HSE06 run on monoclinic YKSiS₄ (space group P2₁, No. 4) finished: theoretical band gap = 3.87 eV
r²SCAN run on Mn2SbAs (space group P-6m2) finished: magnetic moment per atom = 1.87 μ_B/atom
r2SCAN+rVV10 run on MnNiAs (space group Pnma) finished: crystallographic density D_x = 7.63 g cm⁻³, E_hull (compound itself excluded from the hull) = 7 meV atom⁻¹, atomization energy per atom = 4.22 eV/atom, electronic density of states at the Fermi level N(E_F) = 0.25 per eV per atom
r2SCAN+U+rVV10 run on monoclinic Mn₃CuCl₈ (space group C2/m, No. 12) finished: atomic volume = 21.3 A^3/atom